First-principles data

vdW-DF3-opt2 run on tetragonal RhNi4Al5 (space group P4/mmm, no. 123) finished: density of states within about 0.2 eV of the Fermi level = 0.383 states/eV per atom
PBEsol run on orthorhombic KHg2AlS4 (space group I222, no. 23) finished: elastic Debye temperature = 178.7 K
HISS run on L21 MnCo2Al finished: spin polarisation near the Fermi level = -1.20 %, largest spin moment on one atom = 4.144 μB
PBEsol run on monoclinic Sc2InAlN4 (space group C2/m, no. 12) finished: static dielectric constant = 42.2
PET-MAD-S 1.6 (machine-learned potential) run on ScTlS2 (space group R-3m) finished: volume = 23.4 Å³ per atom
rMS-RPBEl run on cubic MgHfNi4 (space group F-43m, no. 216) finished: density of states within about 0.2 eV of the Fermi level = 0.708 states/eV per atom
rVV10 run on orthorhombic MgCdZn2O4 (space group Pmm2, no. 25) finished: density = 5.170 g/cm³, mean distance to the nearest neighbour = 2.018 Å, lattice constant a = 3.343 Å, lattice constant b = 6.770 Å, lattice constant c = 4.705 Å, mean distance from the Cd site to its 4 nearest neighbours = 2.213 Å
r2SCAN run on Ba2CaB2O6 (space group R-3m) (remark: without LO-TO splitting) finished: highest zone-center phonon frequency = 1230 cm⁻¹